Simulation summary

As measured, MgTe (P63mc) has a band gap of 3.49 eV (β, wurtzite, direct). Within r2SCAN + SOC, wurtzite magnesium telluride (space group P6₃mc, hexagonal) is found to have a bandgap (r2SCAN, SOC included) of 2.96 eV.
CaLa₂Se₄ (space group P2/m, monoclinic) was studied in r2SCAN + SOC, where its bandgap (r2SCAN, SOC included) equals 1.59 eV.